Calculated properties

CdZn5S4Se2 [P3m1], -0.8% uniaxial strain along [1-100]
functional: MACE-MPA-0+D3(BJ) (machine-learned potential)
strain energy: 0.287 meV atom⁻¹
stress along the uniaxial loading direction (positive for tension): -0.546 GPa

Sn2Si3Ge5 [I-4m2], -1.5% biaxial strain in the (100) plane
functional: GGA-PBEsol
strain energy: 4.628 meV atom⁻¹
avg. in-plane stress (+ = tension): -2.051 GPa

CoNiGeSi [P21], +1.2% uniaxial strain along [010]
functional: PET-OMAD-S (machine-learned potential)
strain energy: 0.818 meV atom⁻¹
stress along the uniaxial loading direction (positive for tension): 1.893 GPa

Ba2TiSnO6 [P4/mmm], -0.75% biaxial strain in the (001) plane
functional: rigid-ion Morse (force field)
strain energy: 1.262 meV atom⁻¹
avg. in-plane stress (+ = tension): -2.040 GPa